A Si atom (in Cl2Si; bonded to 2 Cl, and to N and Ti of the surface) of the adsorbed product of the step SiCl3* → SiCl2* + Cl* (earlier: Si2Cl6 dissociates at its bond to SiCl3; SiCl3 = trichlorosilyl) on clean TiN(100) slab (0.86 nm⁻² coverage) was studied in PBEsol ΔSCF on r²SCAN+rVV10 geometries (remark: not checked against measurements; the program warned about the relaxation's electronic state; the product may have lower forms), where its Si 2p3/2 CLS (reference: Si bonded to 3 Cl and Si in Si$_{2}$Cl$_{6}$ gas, adsorbate-free surface WF added) equals -5.04 eV.

The vacancy-Ga pair (V$_{\mathrm{O}}$–Ga$_{\mathrm{Ti}}$) in rutile TiO$_{2}$ (P4$_{2}$/mnm) (charge +2, spin 1/2, about C1 symmetry, nucleus: Ga with 5 O at 1.84 to 2.02 Å, part of the defect, 2.02 Å from the atom with the most spin) was studied in HSE06 (remark: the isotropic part lacks core polarization), where its ⁶⁹Ga principal hyperfine coupling constant (smallest in magnitude) equals -56.9 MHz, its gallium-69 hyperfine parameter along the principal axis of second-strongest coupling equals -58.8 MHz and its ⁶⁹Ga A-tensor eigenvalue of largest magnitude equals -63.1 MHz.

The bound F–vacancy pair, with the vacancy on the Si site, in tetragonal molybdenum silicide (MoSi$_{2}$) (I4/mmm) was studied in RPBE on rescaled r²SCAN geometries (remark: not checked against measurements), where its common logarithm of the vacancy content per matrix atom that puts half of the F in F–vacancy complexes at 100 °C equals -55.2, its common logarithm of the vacancy content per matrix atom that puts half of the F in F–vacancy complexes at 400 °C equals -30.7 and its common logarithm of the vacancy content per matrix atom that puts half of the F in F–vacancy complexes at 800 °C equals -19.3.

Within PBE0-D3(BJ)/SMD//B3LYP-D4 with no outer waters, the formation of [Co(C$_{10}$H$_{12}$N$_{2}$O$_{8}$)]⁻ and 6 H$_{2}$O from aqueous [Co(H$_{2}$O)$_{6}$]³⁺ and C$_{10}$H$_{12}$N$_{2}$O$_{8}$⁴⁻ (ligand, in any protonation state: ethylenediaminetetraacetate) (remark: the same calculation in ωB97M-V/SMD missed its lab check; the method's mean absolute error on like measurements is 10.0 log units) is found to have a common logarithm of the equilibrium binding constant at 25 °C of 89.0.

Within r2SCAN, a-InGaZnO$_{4}$ (cooling rate 3 K/ps) (defect-free) (remark: such values missed their lab check, which had only other elements; a learned potential made the glass) is found to have a per-sample mean magnitude of the ¹¹⁵In nuclear quadrupole coupling constant C_Q, averaged across 8 quenched samples of 206 MHz, a mean absolute ¹¹⁵In quadrupolar coupling constant C_Q (minimum of 8 quenched samples) of 181 MHz, a site-averaged absolute QCC (C_Q) of In-115, maximum among 8 quenched structures of 227 MHz and a 1σ configurational spread of the mean ¹¹⁵In quadrupole coupling magnitude C_Q among 8 quenched configurations of 14 MHz.

The reaction O-H* + Y(MeCp)3 → O-Y(MeCp)2* + MeCpH (first ligand exchange) on hydroxylated α-Al$_{2}$O$_{3}$(0001) with 15.3 bridging OH per nm² (cell area 1.37 nm²) was studied in HSE06-D3(BJ)//r²SCAN+rVV10 (remark: not checked against measurements; a ligand has slipped in that state), where its reactant E$_{ad}$ (negative for exothermic adsorption) equals -1.29 eV.

Within PBEsol on HSE06 geometries, a Si dangling bond (backed by three O) (charge 0; spin moment 1 μB; 6.1 Å into the amorphous SiO2 from the interface; nearest its centre are Si at 0.0 Å, O at 1.6 Å and O at 1.6 Å) in a stack of nitrided SiO2 on Si0.75Ge0.25(110) strained to Si (remark: atoms' shifts narrowly missed their lab check; one small model of the interface) is found to have a defect-induced initial-state O 1s binding-energy shift averaged over 2 atoms 3.6 Å from the defect center of 0.01 eV, a defect-induced initial-state O 1s binding-energy shift averaged over 2 atoms 3.7 Å from the defect center of 0.01 eV, an initial-state Si 2p XPS shift produced by the defect at a single atomic site 3.8 Å from its center of 0.01 eV and a defect-induced initial-state O 1s binding-energy shift averaged over 2 atoms 3.9 Å from the defect center of 0.01 eV.

Ta incorporated on the Ga sublattice (Ta$_{\mathrm{Ga}}$) in tetragonal gallium aluminum antimonide (GaAlSb$_{2}$) (P$\bar{4}$m2) (ordered alloy, under the most favorable growth conditions for the defect, Δμ_Ta = -0.41 eV and Δμ_Ga = -0.32 eV relative to the elemental phases) was studied in r²SCAN+rVV10 with HSE06 band edges (remark: not checked against measurements), where its formation energy at the VBM for charge state +2 equals 2.70 eV, its formation energy at the VBM for charge state +1 equals 2.63 eV, its formation energy at the VBM for charge state 0 equals 2.92 eV, its formation energy at the VBM for charge state -1 equals 4.34 eV, its formation energy at the VBM for charge state -2 equals 5.60 eV and its midgap formation energy equals 2.92 eV.

A Zn atom (bonded to 5 O; to 4 O without the defect; 3.12 Å from the defect) at an O vacancy with one H 4.6 Å away (charge -1; as H on metal; the missing O was bonded to 3 In and 1 Zn; the metals nearest to the vacant site are In at 1.7 Å, In at 2.3 Å, In at 2.5 Å, In at 2.5 Å and Zn at 3.5 Å) in amorphous In-Zn oxide (In:Zn = 1:1) was studied in HSE06 on r²SCAN geometries (remark: such values missed their lab check; a learned potential made the glass; it may ionize in a larger cell; metals trap two of the electrons, and in HSE06 such forms are almost never as stable as charge +1), where its ⁶⁷Zn quadrupolar coupling constant C_Q equals -19.0 MHz.

Within vdW-DF2, N$_{2}$O adsorbed on the W(110)(2×1)-O surface with O in threefold hollows at 1/2 ML (coverage 0.88 per nm², reacted: split into N2 (on W) and O (on W), 1 N-O bond opened) (remark: not checked against measurements; other products may be lower) is found to have a reactive adsorption energy E$_{ads}$ vs. gas-phase adsorbate (more negative = stronger binding) of -4.43 eV.

Within r²SCAN+rVV10, a 4-atom Mg cluster on monolayer 1T-HfS2 (unreacted with the surface) (remark: this method missed its lab check; the flat form isn't level) is found to have an E(heaped or upright) − E(flat-lying) of -0.21 eV.

A Ga atom (bonded to 3 N at 1.86 Å; 2.4 Å from the defect's centre; 3.2 Å into the GaN from the interface at the Ga face (0001) of GaN) at an N vacancy (charge +3; 3.9 Å into the GaN from the interface at the Ga face (0001) of GaN) in a stack of SiO2 on the polar faces of GaN was studied in HSE06 ΔSCF (remark: atoms' shifts narrowly missed their lab check; one small model of the interface; an unsure alignment), where its ΔBE(Ga 2p) vs. the interior average of defect-free GaN equals 1.97 eV.

the F-decorated V_O near the interface between the (001) face of monoclinic HfO$_{2}$ and amorphous SiO$_{2}$ (z = 0.7 Å into m-HfO$_{2}$, with z = 0 at interface 1) was studied in r2SCAN (remark: one site in one model; its rebonding leaves an atom further out short of a bond; not checked against measurements), where its binding energy (positive if bound) relative to interstitial F 3.4 Å into the monoclinic HfO2 (Fermi level at the CBM of monoclinic HfO2) equals 2.37 eV.

The Si-Sc pair (Si$_{\mathrm{Hf}}$–Sc$_{\mathrm{Hf}}$) in baddeleyite-type HfO$_{2}$ (charge -2, spin 1/2, about C1 symmetry, nucleus: O with 1 Si at 1.68 Å, 1 Hf at 2.09 Å and 1 Sc at 2.15 Å, 1.68 Å from the atom with the most spin) was studied in DD-PBE0 on HSE06 geometries, where its ¹⁷O isotropic hyperfine coupling constant equals -33.0 MHz, its anisotropic part b of the ¹⁷O hyperfine interaction (A∥ = a$_{iso}$ + 2b) equals -8.59 MHz, its e²qQ/h for ¹⁷O equals -2.52 MHz and its net spin within the atom's Voronoi cell equals 0.050 electrons.

the ligand redistribution RuH$_{2}$(O)F$_{2}$(g) + SiH$_{4}$(g) → RuH$_{3}$(O)F(g) + SiH$_{3}$F(g) was studied in transition-state theory with Eckart tunneling on ωB97M-V//ωB97X-D3(BJ) (remark: not checked against measurements; a species has a lower, rearranged form), where its log10 of the per-collision reaction probability at 100 °C in the high-pressure limit equals -9.0, its log10 of the per-collision reaction probability at 200 °C in the high-pressure limit equals -8.0, its log10 of the per-collision reaction probability at 300 °C in the high-pressure limit equals -7.3 and its log10 of the per-collision reaction probability at 400 °C in the high-pressure limit equals -6.8.

Within LDA, an SnS-type monolayer of SnGeSe2 (Ge and Se above, Sn and Se below) (in a form with no polar shift, on the polar form's lattice) (remark: not checked against measurements) is found to have a relative energy E$_{rel}$ with the polar configuration as reference of 47.18 meV per 4-atom cell.